First-principles data

Within r2SCAN on HSE06 geometries, the Zn–S complex (Zn_Al–S_N) in 2H-aluminium nitride (charge +1, spin 1/2, about Cs symmetry, nucleus: N with 3 Al at 1.91 Å and 1 Zn at 2.14 Å, with the most spin) is found to have a ¹⁴N nuclear quadrupole coupling constant of 4.41 MHz and a spin density integrated over the atom's Voronoi cell of 0.487 electrons.
Within r2SCAN on HSE06 geometries, Rh at an interstitial site in beta-trisilicon tetranitride (charge 0, spin 1/2, about C1 symmetry, nucleus: N with 3 Si at 1.75 to 1.76 Å and 1 Rh at 2.41 Å, 2.41 Å from the atom with the most spin) is found to have a ¹⁴N nuclear quadrupole coupling constant of -1.49 MHz and a spin density integrated over the atom's Voronoi cell of 0.067 electrons.
Within r2SCAN on HSE06 geometries, the vacancy–C complex (V_B–C_N) in BN (boron nitride) [F-43m, cubic] (charge 0, spin 1, about C3v symmetry, nucleus: N with 4 B at 1.56 to 1.58 Å, 2.46 Å from the atom with the most spin, mean of 6 alike) is found to have a ¹⁴N nuclear quadrupole coupling constant of 0.20 MHz and a spin density integrated over the atom's Voronoi cell of 0.040 electrons.
The F–B complex (F_i–B_Ga) in alpha-gallium mononitride (charge 0, spin 1/2, about Cs symmetry, nucleus: N with 4 Ga at 1.90 to 1.96 Å, 2.63 Å from the atom with the most spin, mean of 2 alike) was studied in r2SCAN on HSE06 geometries, where its ¹⁴N nuclear quadrupole coupling constant equals -0.77 MHz and its spin density integrated over the atom's Voronoi cell equals 0.031 electrons.